Compound	Symmetry	Case	Theory	Result
CY	No. 63	-	r²SCAN	DOS within ~0.2 eV of E$_F$ 0.432 states/eV per atom; mean Fermi speed 4.921 10⁵ m/s
Cu$_2$GeHgSeTe$_3$	No. 8	-2.4% biaxial strain in the (001) plane	WC	DOS within ~0.2 eV of E$_F$ 0.065 states/eV per atom